DFT results

A surface Ru atom (bonded to 9 Ru, and to C of the adsorbate; level with the adsorbate-free surface's top heavy atom) beside intact adsorbed benzaldehyde on adsorbate-free Ru(0001) (coverage 0.99 per nm²) was studied in PBEsol ΔSCF on r²SCAN+rVV10 geometries (remark: its lab check passed, but had no case like this), where its Ru 3d5/2 binding energy (referenced to the Fermi level, calibrated to one measured line) equals 279.73 eV and its XPS chemical shift of Ru 3d5/2 from the substrate component equals -0.27 eV. Within r²SCAN ΔSCF on r²SCAN+rVV10 geometries, a surface Ru atom (bonded to 6 Al and 4 Ru, and to S of the adsorbate; 0.2 Å above the adsorbate-free surface's top heavy atom) beside intact adsorbed thiophene on clean RuAl(110) (coverage 1.00 per nm²) (remark: its lab check passed, but had no case like this; its calibration, in a metal, may not carry over; at best metastable, as a reacted form is lower) is found to have a Ru 3d5/2 binding energy (referenced to the Fermi level, calibrated to one measured line) of 278.90 eV.